Within r2SCAN, Ca2MgAu2Ga3 in Cm is found to have an interband imaginary permittivity ε″ at 3 eV of 14 and an interband imaginary permittivity ε″ at 5 eV of 4.6.
ScFe6Ga6 in Immm was studied in r2SCAN, where its interband imaginary permittivity ε″ at 0.5 eV equals 80, its interband imaginary permittivity ε″ at 0.75 eV equals 43, its interband imaginary permittivity ε″ at 1 eV equals 36, its interband imaginary permittivity ε″ at 1.25 eV equals 29, its interband imaginary permittivity ε″ at 1.5 eV equals 26 and its interband imaginary permittivity ε″ at 2 eV equals 21.
Within r2SCAN, SrCuAu4In2 in R-3m is found to have an interband imaginary permittivity ε″ at 0.5 eV of 52, an interband imaginary permittivity ε″ at 0.75 eV of 23, an interband imaginary permittivity ε″ at 1 eV of 28, an interband imaginary permittivity ε″ at 1.25 eV of 24, an interband imaginary permittivity ε″ at 1.5 eV of 23 and an interband imaginary permittivity ε″ at 2 eV of 18.
Ca2Zn2Sn3 in Cmcm was studied in r2SCAN, where its interband imaginary permittivity ε″ at 3 eV equals 16 and its interband imaginary permittivity ε″ at 5 eV equals 5.0.
Within r2SCAN, Li9Al4Sn5 in P-3m1 is found to have an interband imaginary permittivity ε″ at 3 eV of 22 and an interband imaginary permittivity ε″ at 5 eV of 3.9.
ZnAlSb2 in I-42d was studied in r2SCAN+rVV10, where its interband imaginary permittivity ε″ at 0.5 eV equals 20, its interband imaginary permittivity ε″ at 0.75 eV equals 15, its interband imaginary permittivity ε″ at 1 eV equals 12, its interband imaginary permittivity ε″ at 1.25 eV equals 5.8, its interband imaginary permittivity ε″ at 1.5 eV equals 3.7 and its interband imaginary permittivity ε″ at 2 eV equals 1.5.
Ba2YS3 in C2/m was studied in r2SCAN+rVV10, where its interband imaginary permittivity ε″ at 0.5 eV equals 7.4, its interband imaginary permittivity ε″ at 0.75 eV equals 2.1, its interband imaginary permittivity ε″ at 1 eV equals 1.2, its interband imaginary permittivity ε″ at 1.25 eV equals 0.73, its interband imaginary permittivity ε″ at 1.5 eV equals 0.41 and its interband imaginary permittivity ε″ at 2 eV equals 0.22.
CaCuSn in P-6m2 was studied in r2SCAN, where its interband imaginary permittivity ε″ at 3 eV equals 8.4 and its interband imaginary permittivity ε″ at 5 eV equals 6.0.
Within r2SCAN, Ag2Al in Pnma is found to have an interband imaginary permittivity ε″ at 3 eV of 8.9 and an interband imaginary permittivity ε″ at 5 eV of 3.9.
BaCaSn6 in P-6m2 was studied in r2SCAN, where its interband imaginary permittivity ε″ at 0.5 eV equals 70, its interband imaginary permittivity ε″ at 0.75 eV equals 46, its interband imaginary permittivity ε″ at 1 eV equals 29, its interband imaginary permittivity ε″ at 1.25 eV equals 19, its interband imaginary permittivity ε″ at 1.5 eV equals 23 and its interband imaginary permittivity ε″ at 2 eV equals 25.
Sr6AgAu5 in Cmmm was studied in r2SCAN, where its interband imaginary permittivity ε″ at 3 eV equals 5.9 and its interband imaginary permittivity ε″ at 5 eV equals 4.4.
Within r2SCAN, Sc4Ir3Pt in R-3m is found to have an interband imaginary permittivity ε″ at 0.5 eV of 91, an interband imaginary permittivity ε″ at 0.75 eV of 37, an interband imaginary permittivity ε″ at 1 eV of 26, an interband imaginary permittivity ε″ at 1.25 eV of 21, an interband imaginary permittivity ε″ at 1.5 eV of 15 and an interband imaginary permittivity ε″ at 2 eV of 9.5.
Within r2SCAN+U, Ba2FePtO6 in Fm-3m is found to have an interband imaginary permittivity ε″ at 0.5 eV of 1.9, an interband imaginary permittivity ε″ at 0.75 eV of 0.57, an interband imaginary permittivity ε″ at 1 eV of 0.43, an interband imaginary permittivity ε″ at 1.25 eV of 0.96, an interband imaginary permittivity ε″ at 1.5 eV of 2.2 and an interband imaginary permittivity ε″ at 2 eV of 3.7.
Within r2SCAN, Sc2PtZn in Fm-3m is found to have an interband imaginary permittivity ε″ at 0.5 eV of 65, an interband imaginary permittivity ε″ at 0.75 eV of 59, an interband imaginary permittivity ε″ at 1 eV of 26, an interband imaginary permittivity ε″ at 1.25 eV of 13, an interband imaginary permittivity ε″ at 1.5 eV of 8.4 and an interband imaginary permittivity ε″ at 2 eV of 5.9.
Within r2SCAN+rVV10, La4PTe2Se in P2/m is found to have an interband imaginary permittivity ε″ at 0.5 eV of 49, an interband imaginary permittivity ε″ at 0.75 eV of 22, an interband imaginary permittivity ε″ at 1 eV of 17, an interband imaginary permittivity ε″ at 1.25 eV of 6.3, an interband imaginary permittivity ε″ at 1.5 eV of 3.2 and an interband imaginary permittivity ε″ at 2 eV of 1.9.
Within r2SCAN+rVV10, Hg2SnI2 in Cmmm is found to have an interband imaginary permittivity ε″ at 0.5 eV of 68, an interband imaginary permittivity ε″ at 0.75 eV of 9.2, an interband imaginary permittivity ε″ at 1 eV of 2.5, an interband imaginary permittivity ε″ at 1.25 eV of 0.94, an interband imaginary permittivity ε″ at 1.5 eV of 0.59 and an interband imaginary permittivity ε″ at 2 eV of 3.5.
Within r2SCAN, Y4Ni2C5 in Pmm2 is found to have an interband imaginary permittivity ε″ at 0.5 eV of 15, an interband imaginary permittivity ε″ at 0.75 eV of 9.8, an interband imaginary permittivity ε″ at 1 eV of 9.5, an interband imaginary permittivity ε″ at 1.25 eV of 10, an interband imaginary permittivity ε″ at 1.5 eV of 15 and an interband imaginary permittivity ε″ at 2 eV of 14.
Ti8C3Sb2N3 in P-3m1 was studied in r2SCAN, where its interband imaginary permittivity ε″ at 3 eV equals 12 and its interband imaginary permittivity ε″ at 5 eV equals 8.9.
Within r2SCAN+rVV10, Ta2Se3 in C2/m is found to have an interband imaginary permittivity ε″ at 0.5 eV of 17, an interband imaginary permittivity ε″ at 0.75 eV of 20, an interband imaginary permittivity ε″ at 1 eV of 18, an interband imaginary permittivity ε″ at 1.25 eV of 10, an interband imaginary permittivity ε″ at 1.5 eV of 9.7 and an interband imaginary permittivity ε″ at 2 eV of 8.7.
YRhPt in Imma was studied in r2SCAN, where its interband imaginary permittivity ε″ at 0.5 eV equals 54, its interband imaginary permittivity ε″ at 0.75 eV equals 41, its interband imaginary permittivity ε″ at 1 eV equals 45, its interband imaginary permittivity ε″ at 1.25 eV equals 38, its interband imaginary permittivity ε″ at 1.5 eV equals 34 and its interband imaginary permittivity ε″ at 2 eV equals 28.
Sr2Pd3AgZn4 in P-4m2 was studied in r2SCAN, where its interband imaginary permittivity ε″ at 0.5 eV equals 83, its interband imaginary permittivity ε″ at 0.75 eV equals 51, its interband imaginary permittivity ε″ at 1 eV equals 43, its interband imaginary permittivity ε″ at 1.25 eV equals 25, its interband imaginary permittivity ε″ at 1.5 eV equals 22 and its interband imaginary permittivity ε″ at 2 eV equals 11.
Within r2SCAN, Pd3PtGe2 in Ibam is found to have an interband imaginary permittivity ε″ at 0.5 eV of 33, an interband imaginary permittivity ε″ at 0.75 eV of 33, an interband imaginary permittivity ε″ at 1 eV of 37, an interband imaginary permittivity ε″ at 1.25 eV of 37, an interband imaginary permittivity ε″ at 1.5 eV of 35 and an interband imaginary permittivity ε″ at 2 eV of 23.
Au8In2Bi in P-1 was studied in r2SCAN, where its interband imaginary permittivity ε″ at 0.5 eV equals 100, its interband imaginary permittivity ε″ at 0.75 eV equals 67, its interband imaginary permittivity ε″ at 1 eV equals 60, its interband imaginary permittivity ε″ at 1.25 eV equals 48, its interband imaginary permittivity ε″ at 1.5 eV equals 35 and its interband imaginary permittivity ε″ at 2 eV equals 18.
Sr2Ni3CuSn4 in P-4m2 was studied in r2SCAN, where its interband imaginary permittivity ε″ at 3 eV equals 8.0 and its interband imaginary permittivity ε″ at 5 eV equals 6.1.
Within r2SCAN, SrCoNiAs2 in I-4m2 is found to have an interband imaginary permittivity ε″ at 3 eV of 6.3 and an interband imaginary permittivity ε″ at 5 eV of 8.1.
Within r2SCAN, Lu2HfIr3 in P4/mmm is found to have an interband imaginary permittivity ε″ at 3 eV of 10 and an interband imaginary permittivity ε″ at 5 eV of 15.
Within r2SCAN, MgHf2Al3 in P63/mmc is found to have an interband imaginary permittivity ε″ at 3 eV of 17 and an interband imaginary permittivity ε″ at 5 eV of 10.
Within r2SCAN, TbRuB2 in Pnma is found to have an interband imaginary permittivity ε″ at 3 eV of 15 and an interband imaginary permittivity ε″ at 5 eV of 9.9.
Within r2SCAN, Ta5W3 in Cmmm is found to have an interband imaginary permittivity ε″ at 0.5 eV of 56, an interband imaginary permittivity ε″ at 0.75 eV of 18, an interband imaginary permittivity ε″ at 1 eV of 12, an interband imaginary permittivity ε″ at 1.25 eV of 12, an interband imaginary permittivity ε″ at 1.5 eV of 15 and an interband imaginary permittivity ε″ at 2 eV of 14.
Within r2SCAN, LaScNi2As2 in P-3m1 is found to have an interband imaginary permittivity ε″ at 3 eV of 11 and an interband imaginary permittivity ε″ at 5 eV of 6.7.
La3Ag4Si2 in C2/m was studied in r2SCAN, where its interband imaginary permittivity ε″ at 3 eV equals 8.1 and its interband imaginary permittivity ε″ at 5 eV equals 8.3.
Within r2SCAN, CrFe2Rh in Pmm2 is found to have an interband imaginary permittivity ε″ at 0.5 eV of 63, an interband imaginary permittivity ε″ at 0.75 eV of 58, an interband imaginary permittivity ε″ at 1 eV of 52, an interband imaginary permittivity ε″ at 1.25 eV of 40, an interband imaginary permittivity ε″ at 1.5 eV of 36 and an interband imaginary permittivity ε″ at 2 eV of 30.